{"formula": "a-InGaZnO4 obtained at a quenching rate of 3 K ps⁻¹", "case": "Ga atom (with a share of the trapped electrons; neighbours O at 1.84, 1.93 and 2.00 Å; nearest metal Zn at 2.55 Å; 1.54 Å from the defect) at an O vacancy (charge 0; the missing O was bonded to 2 Ga and 2 Zn; nearest metals Ga at 1.5 Å, Zn at 1.8 Å, Zn at 1.9 Å, Ga at 2.4 Å and Zn at 3.5 Å)", "xc": "HSE06 on r2SCAN geometries", "remark": "such values missed their lab check; a learned potential made the glass", "⁷¹Ga quadrupolar coupling constant C_Q [MHz]": -19.1, "electric-field-gradient (EFG) asymmetry η": 0.78}